First-principles data

Task: estimate the SevenNet-l3i5+D3(BJ) (machine-learned potential) result for As_S (site 2 of 8) in SnTi₂ZrS₈ (P3m1) (1 in 24).
Answer: substitution energy 2.20 eV

Task: estimate the HSE06 hybrid DFT result for P_O (site 1 of 2) in NbScMg₂O₆ (R3) (1 in 24).
Answer: substitution energy 8.05 eV

Q: What does BLYP give for Sc_La in hexagonal lanthanum sesquioxide (1 in 18)?
A: The substitution energy is 0.11 eV.

Task: estimate the SevenNet-l3i5 (machine-learned potential) result for Y substituting for La in LaPdSi (P213) (1 in 8).
Answer: substitution energy 0.16 eV

Q: What does r2SCAN meta-GGA give for As_Sb in Ga₂In₂P₃Sb (Pm) (1 in 4)?
A: The substitution energy is -0.97 eV.

Task: estimate the MACE-MPA-0 (machine-learned potential) result for Co_Cu in CuAg₂SiS₄ (I4̄) (1 in 4).
Answer: substitution energy 0.01 eV

Q: What does r2SCAN+D3(BJ) give for Se_N in Nb₅C₄N (R3̄m) (1 in 4) (remark: doubtful: it includes the strain energy of another functional's geometry)?
A: The substitution energy is 3.02 eV.

Task: estimate the PET-OMAD-S (machine-learned potential) result for As_Sb in Cu₅Sb (C2/m) (1 in 6).
Answer: substitution energy -0.09 eV

Task: estimate the SevenNet-l3i5 (machine-learned potential) result for F_O (next to 2 Ru) in Ru₂Ca₂O₇ (I4₁/amd) (1 in 28).
Answer: substitution energy -1.49 eV

Q: What does r2SCAN meta-GGA give for Nb_Ti in WTiSi (Pnma) (1 in 8)?
A: The substitution energy is 0.40 eV.

Task: estimate the r2SCAN meta-GGA result for As_Si in Mn₄V₃Si (R3̄m) (1 in 4) (remark: doubtful).
Answer: substitution energy 1.13 eV

Task: estimate the HSE06 hybrid DFT result for Mo_Zr (site 3 of 3) in Zr₅C₃N₂ (C2/m) (1 in 15).
Answer: substitution energy 3.15 eV

Task: estimate the r2SCAN+D3(BJ)-ATM+SOC result for Ta_La (3-fold site) in LaB₂C (R3̄m) (1 in 6) (remark: doubtful: it includes the strain energy of another functional's geometry).
Answer: substitution energy 2.21 eV

Task: estimate the r2SCAN+SOC result for Cu_Mg in Al₂HfMg (P4/mmm) (1 in 8).
Answer: substitution energy -0.34 eV

Task: estimate the r2SCAN meta-GGA result for Ge_Si (5-fold site) in NiSrSi₃ (I4mm) (1 in 27).
Answer: substitution energy -0.01 eV

Task: estimate the r2SCAN meta-GGA result for Cl_Br in titanium(III) oxybromide (Pmmn) (1 in 8) (remark: doubtful: it includes the strain energy of another functional's geometry).
Answer: substitution energy -0.63 eV

Q: What does DFT-LDA give for Fe_Co in Co₂CaSiP (I4mm) (1 in 10) (remark: doubtful: it includes the strain energy of another functional's geometry)?
A: The substitution energy is 0.01 eV.

Task: estimate the MACE-MPA-0 (machine-learned potential) result for Ni_Fe (8-fold site) in Al₆Fe₅ (C2/m) (1 in 15).
Answer: substitution energy -0.92 eV

Q: What does HSE06 hybrid DFT give for Ge_Ga in GaV₃C₂ (P6₃/mmc) (1 in 8) (remark: doubtful: it includes the strain energy of another functional's geometry)?
A: The substitution energy is 0.33 eV.

Task: estimate the vdW-DF-cx result for Mg_In (site 3 of 4) in In₃AsSb₂ (P4̄m2) (1 in 12) (remark: doubtful: it includes the strain energy of another functional's geometry).
Answer: substitution energy -0.09 eV

Task: estimate the PET-MAD-S 1.6 (machine-learned potential) result for Pt_Zr in a sheet of SnZrHfSe₆ (1 in 4).
Answer: substitution energy 3.58 eV

Q: What does BEEF-vdW give for Rb_Ba in Ag₂ThBa₂Se₅ (C2/m) (1 in 6) (remark: doubtful: it includes the strain energy of another functional's geometry)?
A: The substitution energy is 2.70 eV.

Q: What does DFT-LDA give for Sn_Zn (6-fold site) in ordered inverse spinel dizinc titanate (1 in 8) (remark: doubtful: it includes the strain energy of another functional's geometry)?
A: The substitution energy is 2.01 eV.

Task: estimate the r2SCAN+D3(BJ) result for As substituting for Si (site 3 of 3) in PtPdSi (Pm) (1 in 12) (remark: doubtful: it includes the strain energy of another functional's geometry).
Answer: substitution energy 1.48 eV

Q: What does HSE06 hybrid DFT give for Se_O in rhombohedral barium bismuth oxide (1 in 18)?
A: The substitution energy is 2.63 eV.

Q: What does r2SCAN+SOC give for Ga_B in Ir₂SrB₂ (Fddd) (1 in 12) (remark: doubtful: it includes the strain energy of another functional's geometry)?
A: The substitution energy is 0.93 eV.

Q: What does r2SCAN meta-GGA give for Zr_Nb (site 1 of 2) in Nb₃CoS₆ (P6₃22) (1 in 12) (remark: doubtful: a missing or small moment may come from starting with too little spin, or none)?
A: The substitution energy is -0.81 eV.

Task: estimate the r2SCAN meta-GGA result for Ba_Nb in ilmenite-type lithium metaniobate (1 in 8).
Answer: substitution energy 8.05 eV

Q: What does r2SCAN+SOC give for Sb_Se in Cd₂Pb₂S₃Se (R3̄m) (1 in 4) (remark: doubtful: it includes the strain energy of another functional's geometry)?
A: The substitution energy is 2.11 eV.

Task: estimate the r2SCAN+rVV10 result for Ge_Mg in akimotoite (magnesium metasilicate) (R3̄) (1 in 8).
Answer: substitution energy 6.23 eV

Q: What does rVV10 give for Zr_Hf in Hf₂Be₁₇ (R3̄m) (1 in 4)?
A: The substitution energy is -0.11 eV.

Task: estimate the DFT (PBEsol) result for O_N in HfScN₂ (P6₃/mmc) (1 in 16).
Answer: substitution energy -1.71 eV